Ba2Ca3Bi4 (P21/c); r²SCAN shifted to the HSE06 gap + spin-orbit coupling; index of refraction at 589 nm along a principal axis tilted 29° from a 2.74; refractive index n along [010] at λ = 589 nm 3.45; 589 nm refractive index for polarization 47° off the c-axis 3.43
Ba$_2$YPaO$_6$ (#12); r²SCAN shifted to the HSE06 gap; refractive index n along [010] at λ = 589 nm 1.95; refractive index at 589 nm for light polarized almost perpendicular to the bc plane 1.95; 589 nm refractive index for polarization 4° off the c-axis 1.97
cobalt(III) phosphate (#62); r²SCAN+U shifted to the HSE06 gap; refractive index at 589 nm for light polarized along a 2.35; refractive index n along [010] at λ = 589 nm 1.90; refractive index along the c axis at 589 nm 2.20
Tl$_2$ZnSiSe$_4$ (#121); r²SCAN+rVV10 shifted to the HSE06 gap; ordinary index n$_o$ at 589 nm (E ⊥ c) 3.36; refractive index along the c axis at 589 nm 3.48
BiCrS$_3$ (#11); r²SCAN+rVV10 shifted to the HSE06 gap; refractive index n along [010] at λ = 589 nm 3.55; refractive index at 589 nm for light polarized almost perpendicular to the bc plane 3.61; 589 nm refractive index for polarization 5° off the c-axis 3.70
LiU2O6 (Pnn2); r²SCAN+U shifted to the HSE06 gap; refractive index at 589 nm for light polarized along a 2.14; refractive index n along [010] at λ = 589 nm 2.22; refractive index along the c axis at 589 nm 2.20
La$_2$I$_3$Cl$_3$ (#174); r²SCAN shifted to the HSE06 gap + spin-orbit coupling; ordinary index n$_o$ at 589 nm (E ⊥ c) 2.21; refractive index along the c axis at 589 nm 2.22
FrYS$_2$ (#194); r²SCAN+rVV10 shifted to the HSE06 gap; ordinary index n$_o$ at 589 nm (E ⊥ c) 2.33; refractive index along the c axis at 589 nm 2.29
C$_8$H$_{12}$N$_2$S$_4$ (#14); r²SCAN+rVV10 shifted to the HSE06 gap; refractive index n along [010] at λ = 589 nm 1.81; index of refraction at 589 nm along a principal axis tilted 7° from a 1.84; refractive index at 589 nm for light polarized nearly perpendicular to the ab plane 1.99
Ba2ThO4 (Pbam); r²SCAN shifted to the HSE06 gap; refractive index at 589 nm for light polarized along a 1.96; refractive index n along [010] at λ = 589 nm 1.95; refractive index along the c axis at 589 nm 1.99
LiY2AgSe4 (P2/m); r²SCAN shifted to the HSE06 gap; refractive index at 589 nm normal to the bc plane 2.67; refractive index along the c axis at 589 nm 2.81; refractive index n along [010] at λ = 589 nm 2.81
LiHP$_2$O$_6$ (#15); r²SCAN shifted to the HSE06 gap; refractive index n along [010] at λ = 589 nm 1.51; refractive index n for 589 nm light polarised normal to (001) 1.52; refractive index at 589 nm for light polarized along a 1.57
RhPSe (#14); r²SCAN shifted to the HSE06 gap; refractive index at 589 nm for light polarized almost perpendicular to the bc plane 4.64; refractive index n along [010] at λ = 589 nm 5.03; 589 nm refractive index for polarization 3° off the c-axis 5.29
P2S7 (P-1); r²SCAN+rVV10 shifted to the HSE06 gap; 589 nm refractive index for polarization 22° off the c-axis 2.37; index of refraction at 589 nm along a principal axis tilted 20° from a 2.40; refractive index at 589 nm in a direction 21° from the b axis 2.78
NaGa(SeO$_4$)$_2$ (#12); r²SCAN shifted to the HSE06 gap; refractive index at 589 nm for light polarized almost perpendicular to the bc plane 1.73; refractive index n along [010] at λ = 589 nm 1.74; 589 nm refractive index for polarization 3° off the c-axis 1.77
potassium tetrafluorogallate (#63); r²SCAN shifted to the HSE06 gap; refractive index at 589 nm for light polarized along a 1.41; refractive index n along [010] at λ = 589 nm 1.42; refractive index along the c axis at 589 nm 1.41
Cs3Ca2I2Cl5 (I4/mmm); r²SCAN shifted to the HSE06 gap + spin-orbit coupling; ordinary index n$_o$ at 589 nm (E ⊥ c) 1.74; refractive index along the c axis at 589 nm 1.76
HfS$_2$I$_2$ (#12); r²SCAN+rVV10 shifted to the HSE06 gap; refractive index at 589 nm for light polarized nearly perpendicular to the ab plane 2.42; index of refraction at 589 nm along a principal axis tilted 7° from a 2.57; refractive index n along [010] at λ = 589 nm 2.62
RbPdF$_5$ (#74); r²SCAN shifted to the HSE06 gap; refractive index at 589 nm for light polarized along a 1.84; refractive index n along [010] at λ = 589 nm 1.74; refractive index along the c axis at 589 nm 1.75
MgGaAlS$_4$ (#74); r²SCAN shifted to the HSE06 gap; refractive index at 589 nm for light polarized along a 2.58; refractive index n along [010] at λ = 589 nm 2.53; refractive index along the c axis at 589 nm 2.57
CsBiSe$_2$ (#160); r²SCAN shifted to the HSE06 gap + spin-orbit coupling; ordinary index n$_o$ at 589 nm (E ⊥ c) 3.88; refractive index along the c axis at 589 nm 3.39
Rb$_2$OsOCl$_5$ (#107); r²SCAN+rVV10 shifted to the HSE06 gap; ordinary index n$_o$ at 589 nm (E ⊥ c) 1.91; refractive index along the c axis at 589 nm 2.00
Ca$_2$Bi$_2$O$_2$S$_3$ (#12); r²SCAN shifted to the HSE06 gap + spin-orbit coupling; 589 nm refractive index for polarization 6° off the c-axis 2.53; refractive index at 589 nm for light polarized almost perpendicular to the bc plane 3.64; refractive index n along [010] at λ = 589 nm 3.98
Ca3TeO6 (R-3); r²SCAN shifted to the HSE06 gap; ordinary index n$_o$ at 589 nm (E ⊥ c) 1.83; refractive index along the c axis at 589 nm 1.82
Ga$_2$PoSe$_4$ (#87); r²SCAN+rVV10 shifted to the HSE06 gap; ordinary index n$_o$ at 589 nm (E ⊥ c) 3.52; refractive index along the c axis at 589 nm 2.82
Ba(PF$_6$)Cl (#160); r²SCAN shifted to the HSE06 gap; ordinary index n$_o$ at 589 nm (E ⊥ c) 1.49; refractive index along the c axis at 589 nm 1.45
ZnBe$_2$Te$_3$ (#9); r²SCAN shifted to the HSE06 gap + spin-orbit coupling; 589 nm refractive index for polarization 17° off the c-axis 2.83; refractive index n along [010] at λ = 589 nm 2.85; index of refraction at 589 nm along a principal axis tilted 36° from a 2.86
YBiTeO$_6$ (#163); r²SCAN shifted to the HSE06 gap + spin-orbit coupling; ordinary index n$_o$ at 589 nm (E ⊥ c) 2.24; refractive index along the c axis at 589 nm 2.18
AgBi$_3$O$_2$(PO$_4$)$_2$ (#1); r²SCAN shifted to the HSE06 gap; 589 nm refractive index for polarization 33° off the c-axis 2.03; index of refraction at 589 nm along a principal axis tilted 43° from a 2.07; refractive index at 589 nm in a direction 35° from the b axis 2.11
C$_{10}$H$_{12}$CuN$_6$S$_2$ (#14); r²SCAN+rVV10 shifted to the HSE06 gap; 589 nm refractive index for polarization 33° off the c-axis 1.68; refractive index n along [010] at λ = 589 nm 1.69; index of refraction at 589 nm along a principal axis tilted 29° from a 1.98
KLiFeCl$_4$ (#4); r²SCAN+U+rVV10 shifted to the HSE06 gap; refractive index n along [010] at λ = 589 nm 1.75; 589 nm refractive index for polarization 10° off the c-axis 1.75; refractive index at 589 nm for light polarized almost perpendicular to the bc plane 1.78
Cs2S2 (Immm); r²SCAN+rVV10 shifted to the HSE06 gap; refractive index at 589 nm for light polarized along a 1.79; refractive index n along [010] at λ = 589 nm 1.98; refractive index along the c axis at 589 nm 1.78